DFT results

PET-OMat-S (machine-learned potential) run on Ge2ScGaSe5 [P3m1, no. 156] (remark: doubtful: it includes the strain energy of another functional's geometry) finished: formation energy = -0.66 eV/atom
RPBE run on PbLi2NP [P4/mmm, no. 123] finished: formation energy = 0.01 eV/atom
PBE run on Fe10LaTm4Si10 [I4/mmm, no. 139] finished: formation energy = -0.66 eV/atom
PBEsol run on V2ScN2Br [P-6m2, no. 187] finished: formation energy = -1.10 eV/atom
r2SCAN+rVV10 run on BiInCu [I4mm, no. 107] (remark: doubtful: it includes the strain energy of another functional's geometry) finished: formation energy = 0.20 eV/atom
PBE run on Au4Cu [R-3m] finished: formation energy = -0.01 eV/atom
PBE run on ZnMg5O6 [Cmmm, no. 65] (remark: doubtful: it includes the strain energy of another functional's geometry) finished: formation energy = -2.45 eV/atom
PBEsol run on Sc2GaAl3N6 [Cm] finished: formation energy = -1.30 eV/atom
MACE-MPA-0 (machine-learned potential) run on ordered Sn0.75Ge0.25O2 [P3m1, no. 156] finished: formation energy = -1.42 eV/atom
r2SCAN run on PbFe2SrO6 [P4/mmm, no. 123] (remark: doubtful: it includes the strain energy of another functional's geometry) finished: formation energy = -1.84 eV/atom
r2SCAN run on Nb2MoHf3N6 [P-3m1, no. 164] finished: formation energy = -1.46 eV/atom
AM05 run on C7Si5 [Cm, no. 8] finished: formation energy = 0.39 eV/atom
LAK run on Fe5Mn3Pt2 [R-3m] (remark: doubtful: it includes the strain energy of another functional's geometry) finished: formation energy = 0.05 eV/atom
MACE-MPA-0 (machine-learned potential) run on W3SnS7Se [P3m1] (remark: doubtful: it includes the strain energy of another functional's geometry) finished: formation energy = -0.52 eV/atom
MACE-MPA-0 (machine-learned potential) run on Ni3FeS8 [R-3, no. 148] finished: formation energy = -0.31 eV/atom
revPBE run on zinc-blende SiGe [F-43m] finished: formation energy = 0.04 eV/atom